Relaxed structures from a DFT study of interstitial C at the coincidence interface of NiAl(110) with N-terminated wurtzite AlN(000-1)

They can include metastable forms and reference structures, such as a clean host or a free molecule. Learned potentials proposed many of the starting structures, and made any amorphous part.

A periodic cell (Al98CN44Ni54), relaxed in r2SCAN with the first 38 atoms held:
197
Lattice="0 8.0993 0 -11.4542 0 0 0.2327 -0.3445 24.4566" pbc="T T T"
N -10.831 3.317 20.547
N -6.683 7.758 20.545
N -9.78 0.406 20.621
N -1.451 1.138 20.65
N -4.585 1.871 20.622
N -7.696 2.583 20.568
N -2.509 4.079 20.589
N -5.62 4.825 20.615
N -8.712 5.543 20.612
N -0.382 6.274 20.596
N -3.549 7.023 20.559
Al -2.155 5.847 21.09
Al -3.206 0.655 21.216
Al -6.334 1.389 21.159
Al -9.443 2.183 21.192
Al -1.115 2.923 21.241
Al -10.458 5.036 21.162
Al -5.301 6.611 21.161
Al -0.059 -0.08 21.291
Al -4.247 3.633 21.283
Al -7.349 4.309 21.256
Al -8.4 7.311 21.261
Ni -6.362 7.704 23.45
Ni -9.267 3.592 23.529
Ni -3.523 7.71 23.565
Al -10.706 1.596 23.739
Al -7.821 1.606 23.709
Al -4.938 1.633 23.685
Al -2.098 1.623 23.724
Ni -6.432 3.643 23.675
Ni -0.684 3.629 23.657
Ni -3.584 3.658 23.727
Al -7.819 5.661 23.746
Ni -9.199 7.661 23.707
Ni -0.631 7.693 23.741
Al -10.674 5.668 23.791
Al -4.978 5.652 23.759
Al -2.094 5.662 23.805
Al -10.91 3.969 1.218
Al -8.071 3.969 1.222
Al -2.335 3.983 1.248
Al -8.021 8.025 1.226
Al -5.21 8.038 1.181
Al -2.359 8.034 1.229
Ni -9.474 1.924 1.261
Ni -0.913 1.944 1.289
Ni -6.618 1.971 1.266
Ni -3.781 1.974 1.295
Al -5.209 3.982 1.261
Ni -9.458 6 1.323
Ni -6.632 5.987 1.329
Ni -3.793 6.013 1.296
Ni -0.89 6.005 1.3
Al -10.904 8.022 1.267
Ni -9.497 3.975 3.237
Al -10.936 1.949 3.27
Al -8.054 1.946 3.27
Al -5.187 1.948 3.28
Al -2.34 1.947 3.285
Ni -6.619 3.975 3.295
Ni -3.753 3.972 3.306
Ni -0.915 3.967 3.257
Al -10.932 5.995 3.31
Al -8.059 5.999 3.323
Al -5.184 6 3.312
Al -2.334 5.998 3.306
Ni -9.488 8.026 3.299
Ni -6.609 8.026 3.256
Ni -3.77 8.026 3.25
Ni -0.919 8.021 3.271
Ni -9.526 1.936 5.241
Ni -6.594 1.938 5.256
Ni -3.741 1.946 5.303
Ni -0.94 1.942 5.293
Al -10.963 3.968 5.277
Al -8.072 3.968 5.261
Al -5.168 3.964 5.318
Ni -9.537 6 5.349
Ni -6.589 5.97 5.324
Ni -3.739 5.982 5.335
Al -10.951 8.017 5.297
Al -8.048 8.002 5.29
Al -5.167 8.011 5.308
Al -2.347 8.016 5.322
Al -2.326 3.97 5.357
Ni -0.925 6.005 5.356
Al -8.069 1.911 7.181
Ni -9.508 3.932 7.204
Ni -6.583 -0.101 7.304
Ni -0.908 -0.086 7.334
Al -5.177 1.939 7.312
Al -10.978 1.961 7.284
Ni -6.633 3.96 7.279
Al -8.05 5.995 7.286
Ni -9.547 7.962 7.302
Ni -3.732 -0.075 7.392
Al -2.341 1.936 7.404
Ni -3.775 3.965 7.411
Ni -0.925 3.959 7.415
Al -10.938 5.924 7.401
Al -5.175 5.999 7.369
Al -2.329 5.984 7.415
Ni -9.501 1.853 9.084
Al -8.054 0.036 9.242
Ni -6.715 2.003 9.183
Al -8.162 3.906 9.177
Ni -9.415 6.066 9.327
Al -10.867 -0.094 9.384
Al -2.222 -0.091 9.4
Al -5.24 -0.043 9.377
Ni -0.807 1.91 9.405
Ni -10.812 3.928 9.353
Al -2.368 3.925 9.425
Al -5.334 4.025 9.361
Ni -6.688 6.123 9.378
Ni -3.886 1.952 9.462
Ni -0.829 5.919 9.486
Ni -3.757 6.011 9.487
C -8.98 4.742 10.814
Ni -3.673 -0.084 11.211
Al -9.652 2.778 11.21
Ni -0.879 3.598 11.239
Ni -6.986 4.339 11.241
Al -5.769 1.979 11.305
Ni -4.053 3.836 11.316
Al -8.081 6.535 11.318
Ni -0.661 7.759 11.32
Al -10.779 5.435 11.389
Al -2.26 5.853 11.423
Al -5.233 6.083 11.361
Al -2.469 1.909 11.504
N -9.462 2.229 13.017
N -8.372 7.263 13.032
N -3.155 0.763 13.102
N -6.253 1.46 13.079
N -1.184 2.893 13.134
N -0.092 -0.032 13.181
N -5.273 6.579 13.198
N -4.213 3.656 13.292
N -7.332 4.39 13.252
N -10.548 5.18 13.269
N -2.17 5.875 13.306
Al -9.784 0.418 13.567
Al -7.686 2.637 13.661
Al -10.882 3.379 13.711
Al -3.533 7.089 13.747
Al -6.642 7.796 13.665
Al -1.393 1.133 13.794
Al -4.543 1.911 13.792
Al -2.497 4.109 13.796
Al -5.608 4.806 13.793
Al -8.747 5.527 13.77
Al -0.435 6.362 13.832
N -9.766 0.402 15.528
N -7.696 2.593 15.586
N -10.826 3.336 15.615
N -8.738 5.554 15.649
N -6.666 7.776 15.579
N -1.447 1.144 15.664
N -4.565 1.866 15.666
N -2.477 4.086 15.694
N -5.604 4.821 15.683
N -0.411 6.308 15.712
N -3.537 7.06 15.652
Al -0.042 -0.031 16.222
Al -6.325 1.421 16.201
Al -9.436 2.142 16.171
Al -1.109 2.899 16.242
Al -4.232 3.636 16.239
Al -7.357 4.356 16.2
Al -10.483 5.101 16.217
Al -2.161 5.855 16.241
Al -5.29 6.589 16.204
Al -8.41 7.324 16.182
Al -3.188 0.698 16.257
N -0.064 -0.013 18.125
N -3.193 0.723 18.144
N -6.323 1.444 18.098
N -9.445 2.167 18.077
N -1.119 2.913 18.126
N -4.249 3.652 18.131
N -7.366 4.381 18.106
N -10.477 5.117 18.117
N -2.161 5.87 18.14
N -5.296 6.605 18.103
N -8.42 7.338 18.086
Al -9.779 0.425 18.716
Al -1.444 1.163 18.739
Al -4.584 1.902 18.712
Al -7.706 2.626 18.67
Al -10.822 3.354 18.667
Al -2.504 4.098 18.696
Al -5.626 4.841 18.702
Al -8.729 5.576 18.696
Al -0.395 6.318 18.685
Al -3.551 7.058 18.673
Al -6.679 7.786 18.66

A periodic cell (Al98CN44Ni54), relaxed in r2SCAN with the first 38 atoms held:
197
Lattice="0 8.0993 0 -11.4542 0 0 0.2327 -0.3445 24.4566" pbc="T T T"
N -10.831 3.317 20.547
N -6.683 7.758 20.545
N -9.78 0.406 20.621
N -1.451 1.138 20.65
N -4.585 1.871 20.622
N -7.696 2.583 20.568
N -2.509 4.079 20.589
N -5.62 4.825 20.615
N -8.712 5.543 20.612
N -0.382 6.274 20.596
N -3.549 7.023 20.559
Al -2.155 5.847 21.09
Al -3.206 0.655 21.216
Al -6.334 1.389 21.159
Al -9.443 2.183 21.192
Al -1.115 2.923 21.241
Al -10.458 5.036 21.162
Al -5.301 6.611 21.161
Al -0.059 -0.08 21.291
Al -4.247 3.633 21.283
Al -7.349 4.309 21.256
Al -8.4 7.311 21.261
Ni -6.362 7.704 23.45
Ni -9.267 3.592 23.529
Ni -3.523 7.71 23.565
Al -10.706 1.596 23.739
Al -7.821 1.606 23.709
Al -4.938 1.633 23.685
Al -2.098 1.623 23.724
Ni -6.432 3.643 23.675
Ni -0.684 3.629 23.657
Ni -3.584 3.658 23.727
Al -7.819 5.661 23.746
Ni -9.199 7.661 23.707
Ni -0.631 7.693 23.741
Al -10.674 5.668 23.791
Al -4.978 5.652 23.759
Al -2.094 5.662 23.805
Al -10.91 3.955 1.224
Al -8.068 3.954 1.229
Al -8.015 8.01 1.216
Al -5.202 8.025 1.17
Al -2.354 8.02 1.219
Ni -9.472 1.912 1.265
Ni -0.912 1.932 1.289
Ni -6.613 1.959 1.262
Ni -3.772 1.962 1.29
Al -5.202 3.967 1.267
Al -2.329 3.968 1.254
Ni -9.455 5.985 1.32
Ni -6.624 5.972 1.329
Ni -3.787 5.996 1.296
Ni -0.889 5.99 1.296
Al -10.903 8.008 1.256
Ni -6.594 7.987 3.224
Ni -3.755 7.986 3.228
Ni -0.919 7.984 3.249
Al -10.94 1.912 3.262
Al -8.045 1.908 3.268
Al -5.165 1.912 3.269
Al -2.332 1.911 3.289
Ni -9.496 3.933 3.259
Ni -6.604 3.94 3.31
Ni -3.739 3.936 3.327
Ni -0.914 3.928 3.286
Al -10.932 5.95 3.302
Al -8.05 5.953 3.319
Al -5.171 5.956 3.314
Al -2.324 5.957 3.306
Ni -9.484 7.984 3.264
Ni -9.543 1.861 5.216
Ni -6.55 1.862 5.228
Al -8.038 7.934 5.249
Ni -3.715 1.89 5.318
Ni -0.935 1.882 5.311
Al -10.951 3.903 5.31
Al -8.064 3.904 5.272
Al -5.158 3.897 5.344
Ni -9.545 5.933 5.326
Ni -6.574 5.899 5.327
Ni -3.709 5.903 5.343
Al -5.131 7.944 5.264
Al -10.965 7.953 5.261
Al -2.329 7.953 5.301
Al -2.308 3.902 5.402
Ni -0.915 5.929 5.361
Al -8.042 1.854 7.087
Ni -9.579 7.909 7.205
Ni -6.518 7.891 7.213
Al -10.953 1.875 7.303
Al -5.172 1.869 7.311
Ni -9.499 3.849 7.261
Ni -6.641 3.89 7.327
Al -8.075 5.9 7.256
Ni -3.688 7.928 7.348
Ni -0.913 7.935 7.324
Al -10.898 5.847 7.433
Al -5.155 5.89 7.363
Al -2.298 5.888 7.442
Al -2.332 1.87 7.452
Ni -3.773 3.882 7.46
Ni -0.861 3.872 7.492
Al -8.027 -0.113 8.973
Ni -9.357 1.813 9.042
Ni -6.792 1.977 9.132
Al -8.203 3.948 9.296
Ni -6.725 6.022 9.302
Al -10.847 7.916 9.324
Al -5.195 7.939 9.263
Ni -0.73 1.823 9.442
Al -2.237 7.935 9.402
Ni -4.031 1.928 9.518
Ni -10.692 3.811 9.503
Al -2.34 3.835 9.45
Al -5.404 3.956 9.485
Ni -0.774 5.821 9.51
Ni -3.78 5.901 9.484
Ni -9.361 6.034 9.456
C -8.065 1.1 10.579
Ni -3.79 -0.082 11.174
Al -6.11 1.518 11.276
Al -9.703 2.239 11.257
Ni -0.853 3.515 11.27
Ni -3.928 3.9 11.306
Ni -7.326 4.846 11.324
Al -10.665 5.381 11.314
Al -5.294 6.133 11.349
Al -8.267 7.219 11.305
Ni -0.649 7.923 11.286
Al -2.466 1.826 11.433
Al -2.253 5.875 11.401
N -3.167 0.783 13.078
N -6.284 1.476 13.134
N -9.508 2.221 13.118
N -0.094 -0.01 13.189
N -1.169 2.936 13.185
N -4.23 3.694 13.24
N -7.385 4.412 13.199
N -10.506 5.195 13.185
N -5.295 6.602 13.209
N -8.401 7.367 13.165
N -2.167 5.899 13.281
Al -9.82 0.445 13.706
Al -4.553 1.949 13.741
Al -7.725 2.657 13.675
Al -10.873 3.415 13.72
Al -8.74 5.591 13.742
Al -3.537 7.108 13.734
Al -6.65 7.815 13.745
Al -1.404 1.165 13.787
Al -2.51 4.133 13.781
Al -5.635 4.819 13.765
Al -0.424 6.371 13.788
N -9.79 0.423 15.612
N -4.571 1.889 15.637
N -7.707 2.619 15.594
N -10.831 3.372 15.627
N -8.747 5.578 15.64
N -3.542 7.074 15.642
N -6.666 7.791 15.632
N -1.457 1.16 15.664
N -2.494 4.107 15.682
N -5.624 4.833 15.661
N -0.408 6.317 15.681
Al -0.07 -0.023 16.238
Al -3.201 0.718 16.245
Al -6.324 1.449 16.204
Al -9.449 2.175 16.195
Al -1.12 2.921 16.231
Al -4.243 3.651 16.226
Al -7.373 4.38 16.204
Al -10.484 5.125 16.226
Al -2.162 5.87 16.226
Al -5.288 6.594 16.208
Al -8.418 7.337 16.208
N -0.078 -0.007 18.134
N -3.202 0.733 18.137
N -6.325 1.458 18.101
N -9.449 2.183 18.093
N -1.125 2.924 18.122
N -4.255 3.662 18.123
N -7.371 4.394 18.108
N -10.481 5.133 18.123
N -2.162 5.88 18.131
N -5.294 6.608 18.105
N -8.423 7.346 18.104
Al -9.787 0.434 18.716
Al -1.453 1.174 18.737
Al -4.586 1.913 18.712
Al -7.708 2.637 18.673
Al -10.83 3.366 18.668
Al -2.509 4.107 18.691
Al -5.628 4.847 18.703
Al -8.732 5.586 18.704
Al -0.401 6.326 18.692
Al -3.551 7.066 18.669
Al -6.677 7.795 18.658

A periodic cell (Al98CN44Ni54), relaxed in r2SCAN with the first 38 atoms held:
197
Lattice="0 8.0993 0 -11.4542 0 0 0.2327 -0.3445 24.4566" pbc="T T T"
N -10.831 3.317 20.547
N -6.683 7.758 20.545
N -9.78 0.406 20.621
N -1.451 1.138 20.65
N -4.585 1.871 20.622
N -7.696 2.583 20.568
N -2.509 4.079 20.589
N -5.62 4.825 20.615
N -8.712 5.543 20.612
N -0.382 6.274 20.596
N -3.549 7.023 20.559
Al -2.155 5.847 21.09
Al -3.206 0.655 21.216
Al -6.334 1.389 21.159
Al -9.443 2.183 21.192
Al -1.115 2.923 21.241
Al -10.458 5.036 21.162
Al -5.301 6.611 21.161
Al -0.059 -0.08 21.291
Al -4.247 3.633 21.283
Al -7.349 4.309 21.256
Al -8.4 7.311 21.261
Ni -6.362 7.704 23.45
Ni -9.267 3.592 23.529
Ni -3.523 7.71 23.565
Al -10.706 1.596 23.739
Al -7.821 1.606 23.709
Al -4.938 1.633 23.685
Al -2.098 1.623 23.724
Ni -6.432 3.643 23.675
Ni -0.684 3.629 23.657
Ni -3.584 3.658 23.727
Al -7.819 5.661 23.746
Ni -9.199 7.661 23.707
Ni -0.631 7.693 23.741
Al -10.674 5.668 23.791
Al -4.978 5.652 23.759
Al -2.094 5.662 23.805
Al -10.91 3.97 1.219
Al -8.071 3.97 1.223
Al -8.02 8.026 1.226
Al -5.206 8.039 1.18
Al -2.356 8.035 1.225
Ni -9.475 1.926 1.265
Ni -0.911 1.946 1.292
Ni -6.617 1.968 1.26
Ni -3.774 1.976 1.292
Al -5.207 3.982 1.263
Al -2.332 3.984 1.252
Ni -9.458 6.002 1.318
Ni -6.629 5.987 1.33
Ni -3.79 6.012 1.296
Ni -0.889 6.006 1.296
Al -10.905 8.024 1.263
Ni -9.498 3.973 3.241
Ni -3.757 8.032 3.243
Al -10.94 1.953 3.272
Al -8.057 1.95 3.268
Al -5.176 1.953 3.268
Al -2.329 1.955 3.292
Ni -6.618 3.981 3.295
Ni -3.749 3.974 3.314
Ni -0.909 3.974 3.272
Al -10.932 5.997 3.305
Al -8.057 6.002 3.318
Al -5.178 6.004 3.312
Al -2.331 6.001 3.304
Ni -9.495 8.022 3.291
Ni -6.602 8.026 3.255
Ni -0.919 8.025 3.265
Ni -9.544 1.939 5.241
Ni -6.578 1.956 5.224
Al -10.958 -0.069 5.292
Al -5.15 -0.073 5.289
Al -2.336 -0.07 5.319
Ni -3.726 1.965 5.303
Ni -0.925 1.96 5.325
Al -10.953 3.98 5.302
Al -8.074 3.988 5.265
Al -5.168 3.984 5.321
Ni -9.539 6.017 5.331
Ni -6.588 6.009 5.327
Ni -3.726 5.993 5.337
Ni -0.922 6.014 5.347
Al -8.05 8.019 5.27
Al -2.316 3.98 5.37
Al -8.055 1.952 7.123
Ni -9.498 3.974 7.246
Ni -9.547 -0.087 7.27
Ni -6.571 -0.099 7.262
Ni -0.898 -0.066 7.335
Al -5.169 1.951 7.282
Ni -6.637 4.001 7.276
Al -8.071 6.004 7.28
Ni -3.721 -0.07 7.372
Al -2.338 1.945 7.425
Al -10.936 1.986 7.351
Ni -3.768 3.974 7.421
Ni -0.91 3.965 7.449
Al -10.929 5.95 7.399
Al -5.172 5.998 7.367
Al -2.323 5.987 7.416
Ni -9.322 1.864 9.129
Ni -6.742 1.865 9.088
Al -8.053 -0.075 9.159
Al -5.343 3.999 9.35
Al -8.208 4.056 9.253
Al -10.856 -0.051 9.374
Al -5.238 -0.094 9.351
Al -2.244 -0.101 9.387
Ni -0.814 1.892 9.421
Ni -10.783 3.882 9.415
Ni -6.72 6.049 9.382
Ni -9.474 6.107 9.412
Ni -3.965 1.936 9.474
Al -2.371 3.897 9.459
Ni -0.826 5.914 9.453
Ni -3.765 5.978 9.489
C -7.815 2.554 10.559
Ni -3.702 -0.12 11.202
Al -5.951 1.96 11.303
Al -9.711 2.546 11.284
Ni -0.828 3.517 11.261
Ni -4.084 3.775 11.315
Ni -7.015 4.349 11.312
Al -10.777 5.43 11.304
Al -8.119 6.514 11.318
Ni -0.691 7.831 11.297
Al -2.251 5.861 11.407
Al -5.251 6.053 11.366
Al -2.479 1.865 11.467
N -8.369 7.268 13.043
N -3.161 0.756 13.084
N -6.272 1.45 13.103
N -9.511 2.196 13.113
N -0.098 -0.049 13.174
N -1.181 2.9 13.17
N -10.505 5.166 13.187
N -5.276 6.575 13.2
N -4.232 3.659 13.28
N -7.371 4.39 13.263
N -2.171 5.859 13.289
Al -9.799 0.39 13.612
Al -7.718 2.621 13.664
Al -10.887 3.382 13.727
Al -3.532 7.08 13.739
Al -6.645 7.789 13.677
Al -1.396 1.129 13.785
Al -4.554 1.907 13.768
Al -2.511 4.101 13.793
Al -5.628 4.804 13.793
Al -8.745 5.543 13.79
Al -0.427 6.34 13.794
N -9.774 0.388 15.555
N -7.703 2.59 15.593
N -10.832 3.348 15.628
N -3.538 7.053 15.645
N -6.669 7.768 15.59
N -1.449 1.136 15.66
N -4.568 1.861 15.653
N -2.489 4.082 15.691
N -5.615 4.815 15.681
N -8.749 5.554 15.661
N -0.408 6.292 15.683
Al -0.053 -0.046 16.22
Al -3.193 0.694 16.25
Al -6.327 1.419 16.197
Al -9.445 2.14 16.172
Al -1.117 2.896 16.238
Al -4.24 3.629 16.235
Al -7.366 4.351 16.205
Al -10.489 5.1 16.236
Al -2.161 5.848 16.231
Al -5.29 6.583 16.203
Al -8.411 7.32 16.199
N -0.07 -0.02 18.123
N -3.197 0.72 18.14
N -6.324 1.442 18.097
N -9.449 2.165 18.08
N -1.123 2.909 18.124
N -4.253 3.649 18.129
N -7.37 4.379 18.109
N -10.481 5.118 18.128
N -2.161 5.867 18.134
N -5.296 6.601 18.102
N -8.421 7.335 18.097
Al -9.784 0.422 18.715
Al -1.448 1.16 18.736
Al -4.586 1.9 18.711
Al -7.709 2.622 18.669
Al -10.827 3.351 18.667
Al -2.507 4.095 18.693
Al -5.628 4.838 18.702
Al -8.73 5.575 18.701
Al -0.4 6.316 18.691
Al -3.551 7.055 18.67
Al -6.678 7.785 18.66

A periodic cell (Al98CN44Ni54), relaxed in r2SCAN with the first 38 atoms held:
197
Lattice="0 8.0993 0 -11.4542 0 0 0.2327 -0.3445 24.4566" pbc="T T T"
N -10.831 3.317 20.547
N -6.683 7.758 20.545
N -9.78 0.406 20.621
N -1.451 1.138 20.65
N -4.585 1.871 20.622
N -7.696 2.583 20.568
N -2.509 4.079 20.589
N -5.62 4.825 20.615
N -8.712 5.543 20.612
N -0.382 6.274 20.596
N -3.549 7.023 20.559
Al -2.155 5.847 21.09
Al -3.206 0.655 21.216
Al -6.334 1.389 21.159
Al -9.443 2.183 21.192
Al -1.115 2.923 21.241
Al -10.458 5.036 21.162
Al -5.301 6.611 21.161
Al -0.059 -0.08 21.291
Al -4.247 3.633 21.283
Al -7.349 4.309 21.256
Al -8.4 7.311 21.261
Ni -6.362 7.704 23.45
Ni -9.267 3.592 23.529
Ni -3.523 7.71 23.565
Al -10.706 1.596 23.739
Al -7.821 1.606 23.709
Al -4.938 1.633 23.685
Al -2.098 1.623 23.724
Ni -6.432 3.643 23.675
Ni -0.684 3.629 23.657
Ni -3.584 3.658 23.727
Al -7.819 5.661 23.746
Ni -9.199 7.661 23.707
Ni -0.631 7.693 23.741
Al -10.674 5.668 23.791
Al -4.978 5.652 23.759
Al -2.094 5.662 23.805
Al -10.902 3.969 1.217
Al -8.062 3.969 1.22
Al -8.007 8.025 1.214
Al -5.198 8.039 1.175
Al -2.351 8.033 1.227
Ni -9.465 1.925 1.257
Ni -0.907 1.946 1.285
Ni -6.606 1.974 1.254
Ni -3.772 1.975 1.286
Al -5.198 3.983 1.264
Al -2.328 3.983 1.254
Ni -9.448 5.999 1.319
Ni -6.621 5.987 1.325
Ni -3.786 6.012 1.294
Ni -0.883 6.007 1.295
Al -10.896 8.022 1.261
Ni -9.478 3.966 3.242
Ni -6.589 8.021 3.238
Ni -3.759 8.022 3.241
Al -10.917 1.945 3.256
Al -8.026 1.944 3.254
Al -5.167 1.95 3.268
Al -2.333 1.949 3.278
Ni -6.602 3.978 3.297
Ni -3.743 3.984 3.324
Ni -0.894 3.965 3.265
Al -10.911 5.991 3.301
Al -8.041 5.995 3.316
Al -5.175 5.997 3.313
Al -2.316 5.996 3.3
Ni -9.458 8.02 3.272
Ni -0.905 8.02 3.261
Ni -9.477 1.93 5.208
Ni -6.558 1.936 5.237
Ni -3.737 1.94 5.306
Ni -0.914 1.93 5.264
Al -10.92 3.968 5.283
Al -8.055 3.965 5.269
Al -5.155 3.96 5.339
Ni -9.496 5.997 5.338
Ni -6.591 5.954 5.333
Ni -3.722 5.972 5.33
Ni -0.884 5.996 5.341
Al -10.912 8.008 5.265
Al -8.014 7.999 5.274
Al -5.161 8.002 5.289
Al -2.318 8.006 5.296
Al -2.299 3.962 5.35
Al -8.007 1.925 7.149
Al -10.89 1.952 7.192
Ni -0.848 -0.089 7.3
Al -5.149 1.949 7.336
Al -2.329 1.929 7.349
Ni -9.461 3.949 7.268
Ni -6.651 3.975 7.295
Al -8.046 5.997 7.325
Ni -9.496 7.989 7.265
Ni -6.56 7.987 7.304
Ni -3.724 7.976 7.313
Ni -0.878 3.929 7.388
Ni -3.718 3.955 7.431
Al -10.895 5.926 7.402
Al -5.167 5.988 7.36
Al -2.28 5.962 7.386
Ni -9.41 1.906 9.036
Al -8.023 0.04 9.233
Ni -0.686 1.863 9.215
Ni -6.726 2.057 9.186
Al -5.2 0.017 9.347
Al -5.343 4.055 9.315
Al -2.219 7.96 9.253
Al -10.768 -0.108 9.397
Ni -10.796 3.876 9.374
Al -8.22 3.97 9.393
Ni -3.762 6.038 9.449
Ni -9.433 6.053 9.423
Ni -6.692 6.13 9.394
Al -2.273 3.991 9.454
Ni -0.748 5.985 9.497
Ni -3.858 2.059 9.581
C -2.075 1.542 10.485
Ni -3.543 0.167 11.164
Ni -0.758 0.29 11.242
Al -10.147 2.154 11.184
Ni -0.866 3.108 11.23
Al -5.816 1.939 11.291
Ni -4.136 4.153 11.251
Ni -6.817 4.427 11.27
Al -10.776 5.179 11.27
Al -8.117 6.512 11.303
Al -2.273 6.053 11.364
Al -5.195 6.352 11.364
Al -2.934 2.355 12.074
N -9.529 2.157 13.004
N -8.393 7.251 13.04
N -6.314 1.464 13.091
N -0.125 -0.014 13.161
N -3.247 0.817 13.237
N -1.28 2.923 13.219
N -4.148 3.573 13.234
N -7.373 4.375 13.185
N -10.537 5.157 13.153
N -5.292 6.597 13.247
N -2.179 5.924 13.254
Al -9.813 0.378 13.606
Al -7.765 2.625 13.61
Al -10.915 3.366 13.66
Al -5.62 4.797 13.71
Al -6.685 7.79 13.685
Al -1.426 1.122 13.828
Al -8.759 5.522 13.753
Al -0.427 6.368 13.768
Al -3.562 7.124 13.757
Al -4.676 1.882 13.907
Al -2.498 4.215 13.876
N -9.787 0.386 15.546
N -7.732 2.593 15.558
N -10.847 3.34 15.58
N -5.617 4.804 15.623
N -8.758 5.545 15.628
N -6.69 7.777 15.595
N -1.464 1.138 15.691
N -4.613 1.881 15.735
N -2.507 4.111 15.728
N -0.416 6.296 15.663
N -3.547 7.059 15.662
Al -0.059 -0.046 16.227
Al -6.381 1.422 16.23
Al -9.464 2.141 16.161
Al -1.121 2.901 16.241
Al -7.373 4.347 16.18
Al -10.497 5.091 16.211
Al -5.307 6.577 16.186
Al -8.43 7.31 16.19
Al -3.21 0.699 16.274
Al -4.262 3.652 16.272
Al -2.162 5.878 16.261
N -0.074 -0.021 18.124
N -6.348 1.444 18.113
N -9.46 2.167 18.069
N -1.129 2.914 18.122
N -4.263 3.661 18.146
N -7.374 4.379 18.088
N -10.488 5.114 18.107
N -2.162 5.877 18.147
N -5.307 6.598 18.089
N -8.432 7.33 18.087
N -3.208 0.724 18.153
Al -9.789 0.423 18.717
Al -1.453 1.162 18.742
Al -4.599 1.904 18.719
Al -7.723 2.629 18.677
Al -10.833 3.352 18.671
Al -2.51 4.101 18.703
Al -5.641 4.844 18.713
Al -8.737 5.571 18.699
Al -0.397 6.317 18.699
Al -3.563 7.058 18.677
Al -6.69 7.78 18.664
